Simulation summary

ErO(NO3) in Aem2 was studied in DFT (r2SCAN), where its energy of formation equals -1.83 eV/atom.
Within hybrid DFT (HSE06), SnZnCu2SeS3 in Cm is found to have a net moment of 0.00 μB/atom.
Within DFT (r2SCAN), the (10-12) surface plane of VTiB4 in P6/mmm is found to have a surface energy of 2.65 J/m2.
Zn2CdCaSe4 in I-42m was studied in hybrid DFT (HSE06), where its computed band gap equals 2.41 eV.